{"formula": "SiO2(101) (α-cristobalite, 4.9 single silanols/nm²)", "case": "band of the O-H stretch of OH bonded to Si (one mode per cell) at the reacting site before the step B-O-H* + HfCl4 → B-O-HfCl3* + HCl (earlier: BCl3 binds at O-H and loses Cl as HCl, then H2O replaces the grafted group's Cl with OH, releasing HCl (twice)), in-plane cell area of 1.6 nm²", "xc": "DFT (PBEsol)", "remark": "not checked against measurements", "infrared intensity (per cell, field normal to the surface) [km/mol]": 16}